Calculated properties

| compound | system | method | remark | thermochemical onset at 0 K [eV] |
|---|---|---|---|---|
| dissociative electron capture by IrH(PF$_{3}$) in the gas phase giving IrH + PF$_{3}$⁻ | - | ωB97M-V//ωB97X-D3(BJ) | not checked against measurements; unsure, as CCSD(T) disagrees; includes a large, rough spin-orbit shift | 2.39 |
| electron-impact cracking of GeBrI$_{3}$ gas to GeI$_{3}$⁺ + Br + 2e⁻ | - | ωB97M-V//ωB97X-D3(BJ) | not checked against measurements | 10.50 |
| GeCl(g) + e⁻ → Ge(g) + Cl⁻(g) | - | CCSD(T)//ωB97X-D3(BJ) | not checked against measurements; an atom's spin-orbit lowering may be too small | 0.45 |
| gas-phase dissociative electron attachment e⁻ + Ni(EtCp)F → Ni(EtCp)⁻ + F | - | ωB97M-V//ωB97X-D3(BJ) | not checked against measurements; a ground state's spin is unsure | 4.60 |
| the gas-phase dissociative electron attachment e⁻ + Si2HCl5 → Si(SiCl3)Cl2 + H⁻ | parent molecule: pentachlorodisilane | r2SCAN-D4//ωB97X-D3(BJ) | not checked against measurements | 2.85 |
| gas-phase dissociative electron attachment e⁻ + SiF2(NHtBu) → SiF2 + NHtBu⁻ | - | r2SCAN-D4//ωB97X-D3(BJ) | not checked against measurements | 1.86 |
| the gas-phase dissociative ionization e⁻ + CuCl(vtms) → CuCl + SiMe3(vinyl)⁺ + 2 e⁻ | vtms: vinyltrimethylsilane | PBE0-D3(BJ)//ωB97X-D3(BJ) | not checked against measurements | 10.78 |
| gas-phase dissociative ionization e⁻ + GeH(OMe)2 → GeH(OMe)⁺ + OCH3 + 2 e⁻ | - | CCSD(T)//ωB97X-D3(BJ) | not checked against measurements | 11.00 |
| the gas-phase ion-pair formation e⁻ + MoCl → Mo⁺ + Cl⁻ + e⁻ | - | CCSD(T)//ωB97X-D3(BJ) | not checked against measurements | 7.28 |
| gas-phase dissociative electron attachment e⁻ + W(NtBu)2(NMe2) → W(NtBu)(NMe2) + NtBu⁻ | - | ωB97M-V//ωB97X-D3(BJ) | not checked against measurements; a ground state's spin is unsure | 5.49 |
| gas-phase dissociative ionization e⁻ + AlCl(OEt) → AlCl⁺ + OEt + 2 e⁻ | - | ωB97M-V//ωB97X-D3(BJ) | not checked against measurements; a structure keeps a stray imaginary mode | 11.84 |
| ZnH(g) + e⁻ → Zn(g) + H⁻(g) | - | ωB97M-V//ωB97X-D3(BJ) | not checked against measurements | 0.14 |
| gas-phase dissociative electron attachment e⁻ + HfCp2Me2 → HfCpMe2⁻ + Cp | - | B2GP-PLYP-D3(BJ)//ωB97X-D3(BJ) | not checked against measurements | 4.30 |
| the gas-phase dissociative electron attachment e⁻ + WF6(SMe2) → WF5(SMe2)⁻ + F | - | ωB97M-V//ωB97X-D3(BJ) | not checked against measurements | 1.83 |
| gas-phase dissociative ionization e⁻ + SiCl2(NCMe) → SiCl(NCMe)⁺ + Cl + 2 e⁻ | NCMe: acetonitrile | B2GP-PLYP-D3(BJ)//ωB97X-D3(BJ) | not checked against measurements | 10.09 |
| electron-impact cracking of TeO$_{2}$Br gas to TeOBr⁺ + O + 2e⁻ | - | ωB97M-V//ωB97X-D3(BJ) | not checked against measurements | 11.36 |
| gas-phase dissociative electron attachment e⁻ + Pt(MeCp) → Pt⁻ + MeCp | - | PBE0-D3(BJ)//ωB97X-D3(BJ) | not checked against measurements | 0.73 |
| process RuBr$_{2}$(CO)$_{4}$(g) + e⁻ → RuBr(CO)$_{4}$(g) + Br⁺(g) + 2e⁻ | - | PBE0-D3(BJ)//ωB97X-D3(BJ) | not checked against measurements | 14.36 |
| gas-phase ion-pair formation e⁻ + HfCp(OMe) → Hf(OMe)⁺ + Cp⁻ + e⁻ | - | ωB97M-V//ωB97X-D3(BJ) | not checked against measurements; spin-contaminated | 8.64 |
| dissociative electron capture by Hf(NCO)$_{3}$ in the gas phase giving Hf(NCO)$_{2}$ + NCO⁻ | - | PBE0-D3(BJ)//ωB97X-D3(BJ) | not checked against measurements | 1.98 |
| the gas-phase dissociative ionization e⁻ + Si(NMe2)2(NEtMe) → Si(NMe2)2⁺ + NEtMe + 2 e⁻ | - | PBE0-D3(BJ)//ωB97X-D3(BJ) | not checked against measurements | 9.35 |
| dissociative electron attachment to gas-phase HfClBr yielding Cl⁻ and HfBr | - | ωB97M-V//ωB97X-D3(BJ) | not checked against measurements; spin-contaminated | 1.71 |
| gas-phase dissociative electron attachment e⁻ + ZnMe(hfac) → ZnMe⁻ + hfac | hfac: hexafluoroacetylacetonato | B2GP-PLYP-D3(BJ)//ωB97X-D3(BJ) | not checked against measurements | 3.88 |
| formation of the HOPHO⁺/OH⁻ ion pair in electron collisions with free H$_{3}$PO$_{3}$ molecules | parent molecule: phosphonic acid | r2SCAN-D4//ωB97X-D3(BJ) | not checked against measurements | 11.60 |